Formula & Space group & Case & Theory & Remark & Result & expt. \\
\hline
cubic KOsO₃ & - & - & PET-OMat-S (machine-learned potential) & - & vL (polycrystal) 6.367 km/s; polycrystalline transverse sound velocity 3.527 km/s; elastic Debye temperature θD 509.2 K & - \\
4H-SiC & No. 186 & [11̄00], [112̄0] shear strain component = +1.5% & BLYP & - & effective mass of electrons 0.39 m0 & unstrained SiC (4H, P63mc): electron mass = 0.36 m_e (conductivity) \\
Mn₂Mo₂Cr₃Ru & No. 47 & - & MACE-MPA-0 (machine-learned potential) & without LO-TO splitting & ω_max(Γ) 252 cm^-1 & - \\
ordered Ba₀.₅Sr₀.₅PbS₂ & No. 10 & in the unit cell of BaSrPb₂Se₄ & PET-MAD-S 1.6 (machine-learned potential) & - & Hill shear modulus 24.03 GPa; Young's modulus (Voigt–Reuss–Hill average) 58.21 GPa; ν_VRH 0.211; vL (polycrystal) 3.610 km/s; polycrystalline transverse sound velocity 2.184 km/s; elastic Debye temperature θD 227.2 K & - \\
CSi₅ & No. 21 & +1.5% isotropic strain within the (010) plane & MS0 & - & calculated minimum vertical band gap 0.528 eV & - \\
C₆H₆N₂O₂Te & No. 2 & 1.5 GPa & r2SCAN+D3(BJ) & doubtful & effective mass of electrons 2.36 m0 & - \\
NiV2Se6 & C2/m & on the lattice of NiNb2Se6 & r2SCAN+rVV10 & - & density of electronic states g(E) within roughly 0.2 eV on either side of the Fermi level 0.239 states/eV per atom & - \\
AlGa₄NP₄ & No. 160 & -3% isotropic strain within the (0001) plane & LDA & - & elastic strain energy 22.41 meV atom⁻¹; mean in-plane normal stress in the tension-positive convention -6.964 GPa & - \\
SO₃ & No. 40 & - & HSE06+D3 & - & unit-cell edge length a 4.732 Å; b 9.308 Å; lattice parameter c 4.834 Å; calculated density 2.497 g/cc; average nearest-neighbor distance 1.444 Å & SO3 (γ, Pna21): density = 2.29 g/cm³ \\
Mg₂Pt₄B & No. 65 & 3 GPa & SCAN & - & density of electronic states g(E) within roughly 0.2 eV on either side of the Fermi level 0.292 states/eV per atom & - \\
Pb₂GeBeTe₄ & No. 65 & - & PET-OMat-S (machine-learned potential) & without LO-TO splitting & ω_max(Γ) 522 cm^-1 & - \\
MgHfPtZn & No. 131 & - & HSE06 & - & average volume per atom 17.2 Å3/atom & - \\